Calculated properties

Task: estimate the derived from HSE06, and from the study of doping limits (r2SCAN+rVV10, against HSE06's band edges) result for chalcopyrite LiInTe2.
Answer: energy difference between the n-type and p-type doping limits 1.48 eV